| Compound | System | Functional | Remark | Result |
|---|---|---|---|---|
| clean Cu(111) | reaction HfCp(NMe2)3 → C11H22HfN3* + H* (by C-H scission; HfCp(NMe2)3 = (cyclopentadienyl)tris(dimethylamido)hafnium), 0.88 nm² of surface per supercell | r²SCAN+rVV10 | - | Bader charge of the reacting C atom at the transition state 0.60 e; Bader charge of the reacting H atom at the transition state -0.26 e |
| clean W(110) | reaction HCOOH → CHO2* + H* (by C-H scission), 1.13 nm² of surface per supercell | r²SCAN+rVV10 | - | Bader charge of the reacting C atom at the transition state 0.80 e; Bader charge of the reacting H atom at the transition state -0.12 e |
| bare Mo(110) | reaction triazole → C2H2N3* + H* (by C-H scission; triazole = 1,2,4-triazole), 1.12 nm² cell | r²SCAN+rVV10 | - | Bader charge of the reacting C atom at the transition state 0.39 e; Bader charge of the reacting H atom at the transition state -0.10 e |
| clean Ru(0001) | reaction HfCp(NMe2)3 → C11H22HfN3* + H* (by C-H scission; HfCp(NMe2)3 = (cyclopentadienyl)tris(dimethylamido)hafnium) at a full inhibitor layer of 1,3-dimethylimidazol-2-ylidene (bound by IMe → C5H7N2* + ½ H2; 3.8 per nm²), less one molecule per cell,, 1.57 nm² of surface per supercell | r²SCAN+rVV10 | - | Bader charge of the reacting C atom at the transition state 0.50 e; Bader charge of the reacting H atom at the transition state -0.21 e |
| methylated amorphous SiO2 (a model of SiOCH), with 2.8 Si-CH3 and 1.4 OH per nm² | reaction C-H* + RuO4 → C-(RuO4·H)* at a full inhibitor layer of methanesulfonic acid (bound by MeSO3H + OH* → CH3SO3* + H2O; 0.7 per nm²), 1.45 nm² cell | r²SCAN+rVV10 | one patch of a glass that a learned potential made; the slab may have a lower form | Bader charge of the reacting C atom at the transition state -0.83 e; Bader charge of the reacting H atom at the transition state 0.44 e |
| 4H-SiC(0001), with one H on each top Si atom | etch step (*C)2SiF2 + HF(g) → (*C)SiF3 + *CH (HF breaking the Si-C back bond; once the site has reacted with 1 HF), 0.98 nm² cell | r²SCAN+rVV10 | on the hexagonally stacked one of this polytype's two terraces; charges from the smooth valence density | Bader charge of the reacting C atom at the transition state -2.50 e; Bader charge of the reacting Si atom at the transition state 2.99 e; Bader charge of the reacting F atom at the transition state -0.78 e; Bader charge of the reacting H atom at the transition state 0.53 e |
| clean Co(0001) | reaction Mo(NMe2)4 → C8H23MoN4* + H* (by C-H scission; Mo(NMe2)4 = tetrakis(dimethylamido)molybdenum), 0.84 nm² of surface per supercell | r²SCAN+rVV10 | crowded by its periodic images | Bader charge of the reacting C atom at the transition state 0.33 e; Bader charge of the reacting H atom at the transition state -0.16 e |